First-principles data

Sc3Au4Zn [No. 123] by DFT (r2SCAN) → interband ε_2 at 3 eV 10, interband ε_2 at 5 eV 7.3
C10H8N6O7 [P-1] by r²SCAN+rVV10 → nearest-neighbour bond length d(H–N) 1.02 angstrom, nearest-neighbour bond length d(C–H) 1.08 angstrom, nearest-neighbour bond length d(O–N) 1.22 angstrom, nearest-neighbour bond length d(C–O) 1.25 angstrom, nearest-neighbour bond length d(C–N) 1.32 angstrom, smallest carbon–carbon separation d_min 1.36 angstrom
γ-ZnCl2 by r²SCAN+rVV10 shifted to the HSE06 gap → static refractive index n(0) 1.77, ε_∞ 3.12, optical constant n at 589 nm 1.79, long-wavelength refractive-index anisotropy 0.000, birefringence (λ = 589 nm) 0.001, ν_d 43; vs observed: ZnCl2 (α, I-42d): refractive index 1.713 (at 589 nm, higher of two principal indices)
K2AuVSe4 [No. 70] by r²SCAN+rVV10 → formation energy from the elements -0.95 eV per atom